Formula; Symmetry; System; Theory; Remark; Result
monoclinic ZrO2; P21/c; Al on Zr's site next to Sc on Zr's site, charge -1, spin 1/2, about C1 symmetry, nucleus: O with 1 Al at 1.86 Å and 2 Zr at 2.04 to 2.16 Å, 2.66 Å from the atom with the most spin; r²SCAN on HSE06 geometries; "this charge is never the stable one; in a test radical the isotropic part was over 25% off the all-electron value"; "isotropic hyperfine parameter a for ¹⁷O -9.32 MHz; electron–nuclear dipolar coupling constant T for ¹⁷O (A∥ = A_iso + 2T) -7.91 MHz"
ferroelectric lithium niobate; -; point defect Rh_Nb; HSE06 hybrid DFT; -; "E_ZPL (electron capture, initial charge -1) 2.79 eV; reorganization energy for electron capture by the q = -1 defect 0.88 eV; avg. phonon energy (e⁻ capture at q = -1) 84 meV; lower-bound Huang-Rhys factor for capture of an electron by the defect with charge -1 10.4; configuration-coordinate crossing-point barrier for electron capture by the -1 charge state 1.05 eV; emission maximum assuming radiative electron capture by a center of charge -1 1.92 eV"
H interstitial (H_i) near the interface, o-HfO2(100) on a-SiO2; -; 4.0 Å into the orthorhombic HfO2 from interface 2, bonded to 1 O at charge +1, bonded to 3 Hf at charge -1, Fermi level at the VBM of orthorhombic HfO2, against H2 molecules; HISS; "one site in one model; the H stays a proton, with its electrons on the stack's own atoms; not checked against measurements"; E_form(q = 0) 2.60 eV
a-In-Zn-O (cation ratio In:Zn = 1:5); -; "Zn atom (bonded to 4 O; 3.79 Å from the defect) at interstitial H (charge +1; as a hydroxyl; nearest metals Zn at 2.3 Å, Zn at 2.4 Å, In at 2.5 Å, In at 2.7 Å and Zn at 2.9 Å)"; r2SCAN meta-GGA; "such values missed their lab check; a learned potential made the glass"; "C_Q (e²qQ/h) of ⁶⁷Zn 33.3 MHz; EFG asymmetry parameter η 0.30"
monoclinic hafnium oxide; -; Nb_Hf-Y_Hf pair, charge -1, spin 1/2, about C1 symmetry, nucleus: Y with 7 O at 2.17 to 2.36 Å, part of the defect, 3.3 Å from the atom with the most spin; HSE06 hybrid DFT; "hardly checked against measurements for such a metal; the isotropic part lacks core polarization"; "⁸⁹Y isotropic hyperfine coupling constant -1.61 MHz; ⁸⁹Y uniaxial hyperfine constant (A∥ − a_iso)/2 -0.17 MHz"
a-Ga-Zn-O (cation ratio Ga:Zn = 2:1); -; "Zn atom (bonded to 5 O; to 4 O without the defect; 2.40 Å from the defect) at interstitial H (charge +1; as a hydroxyl; nearest metals Ga at 2.3 Å, Zn at 2.4 Å, Ga at 2.5 Å, Ga at 2.5 Å and Zn at 2.6 Å)"; r2SCAN meta-GGA; "such values missed their lab check; a learned potential made the glass"; "C_Q (e²qQ/h) of ⁶⁷Zn -29.0 MHz; EFG asymmetry parameter η 0.79"
β-Si3N4(0001) with 6.0 NH2 and 6.0 NH per nm²; -; band of the antisymmetric Si-N stretch of NH bonded to two Si (one mode per cell) at the reacting site after the step N-H* + SiH3(NiPr2) → N-SiH3* + HNiPr2, 1.5 nm² cell; r²SCAN+rVV10; "not checked against measurements; the product may have lower forms"; out-of-plane IR intensity per cell 100 km/mol
uncoated AlN(10-10) substrate; -; ordered monolayer of the phosphonic acid C11H25O4P (R-PO(OH)2 → RPO3H* + H*, R = 11-hydroxyundecyl, H* on a surface anion); BEEF-vdW on rev-vdW-DF2 geometries; "not checked against measurements; a small difference, which magnifies errors; at one density or more, protons moved, so the layer isn't quite the equation's product"; ΔE_rxn per additional molecule for a coverage change from 2.59 to 3.24 nm⁻² (exothermic if negative) -8.3 eV
molybdenum phosphide (MoP); P-6m2; self-supporting film (orientation (0001), thickness 1.11 nm), 7-atomic-layer slab, Mo termination on both surfaces, ordered Cl overlayer adsorbed on the upper one at a coverage of 5.5 atoms/nm², 300 K, current ∥ [11-20]; r2SCAN meta-GGA; "not checked against measurements; the adsorbed atoms are so close that they probably repel and overlap"; "ballistic conductance normalised to width 6.90 G₀/nm; conductance per unit cross-section in the ballistic limit 0.481 ×10¹⁵ S/m²; ballistic conductance per unit area relative to bulk 0.802; CRTA conductivity divided by the bulk value at identical τ 0.329; ballistic conductance normalized to the clean-film value in the same crystallographic direction 0.851"
wurtzite gallium nitride; P6_3mc; Al_Ga-F_N pair, charge +1, spin 1/2, about Cs symmetry, nucleus: F with 1 Al at 1.81 Å, part of the defect, 2.66 Å from the atom with the most spin; PBEsol on HSE06 geometries; "this charge is never the stable one; in a test radical the isotropic part was over 25% off the all-electron value"; "isotropic part of the fluorine-19 hyperfine coupling 1424 MHz; anisotropic ¹⁹F hyperfine constant b (A∥ = a + 2b) 83.7 MHz"
vapor-phase oxidative addition (OA) step MoI4 + N2H4 → Mo(NH2)2I4; -; -; PW6B95-D3(BJ)//ωB97X-D3(BJ); "the same calculation in ωB97M-V missed its lab check on activation energies; a lower saddle may exist"; enthalpy of the transition state at 298 K relative to the separated reactants for step 2 of 2 on the triplet pathway 55.2 kJ/mol
clean Cu(100); -; ordered monolayer of the sulfonic acid C6H6O3S (R-SO3H → RSO3* + ½ H2, R = phenyl), 2-molecule cell, 5.26 molecules/nm²; BEEF-vdW on rev-vdW-DF2 geometries; not checked against measurements; "ΔE_rxn per molecule (vs uncoated surface + gas, negative if favourable) -0.71 eV; φ (uncoated substrate) 4.74 eV"
surface Cl-transfer reaction Al(N(CH3)2)2* + ZrCl4* → Al(N(CH3)2)2Cl* + ZrCl3* on ZrAl3(110) (D023 structure, Al-terminated); -; -; RPBE//rev-vdW-DF2; this method puts whole depositions too far uphill; energy of reaction with all species adsorbed separately 0.44 eV
4H-SiC; P63mc; Cl on C's site next to Ga on Si's site, 4H polytype, charge +1, spin 1/2, on the hexagonal site of C and the hexagonal site of Si, about Cs symmetry, nucleus: Ga with 3 C at 1.93 Å and 1 Cl at 2.36 Å, part of the defect, 3.9 Å from the atom with the most spin; r²SCAN on HSE06 geometries; "rough, as it's sensitive to the k-mesh; the isotropic part lacks core polarization; in a test radical the isotropic part was over 25% off the all-electron value"; "A_iso(⁶⁹Ga) 5.45 MHz; axial hyperfine coupling constant b of ⁶⁹Ga (with A∥ = a + 2b) 0.13 MHz"
Si; Fd-3m; interstitial La at the 90° Shockley partial, Burgers vector 1/6⟨112⟩, line along ⟨110⟩, glide plane (111), core structure: glide set, with the single-period reconstruction, one defect per 15.4 Å of line; r2SCAN meta-GGA; not checked against measurements; "(+2/+1) transition level above the bulk valence band maximum for the defect at the dislocation core 0.24 eV; ε(+1/0) − E_VBM in the bulk 0.43 eV; ε(0/-1) − E_VBM in the bulk 0.70 eV"
loss of one H atom from adsorbed (CH3)3CNH2 to the Ir(111) surface, leaving CH3C(CH2)(CH3)NH2* and H*, at a CO precoverage of 7.8 per nm²; -; lateral cell area: 1.03 nm²; RPBE//rev-vdW-DF2; the layer rearranges into a higher form than its reference, and a lower one may exist; "transition-state energy referenced to the vapor-phase reactant 2.66 eV; TS energy shift, covered minus clean surface, gas-referenced 2.18 eV"